| crystal | space group | functional | MLIP-relaxed volume (no DFT relaxation) [Å^3/atom] | E_f (MLIP energy and geometry, not DFT-relaxed) [eV per atom] | machine-learned force field energy above the hull of competing phases (MLFF-optimised geometry, not optimised by DFT) [meV atom⁻¹] | expt. |
|---|---|---|---|---|---|---|
| Bi2ZrO5 | Pbcn | a learned potential, on a structure that the potential relaxed and DFT didn't | 15.74 | -2.099 | 68 | - |
| BaCaYAlO5 | Ima2 | a learned potential, on a structure that the potential relaxed and DFT didn't | 13.26 | -3.489 | 50 | - |
| TaAl | Fd-3m | a learned potential, on a structure that the potential relaxed and DFT didn't | 16.55 | 0.038 | 339 | TaAl (phase not stated): formation enthalpy -19.2 kcal/mol (298 K) |
| Li2Ca2S3 | Cmmm | a learned potential, on a structure that the potential relaxed and DFT didn't | 24.08 | -1.852 | 228 | - |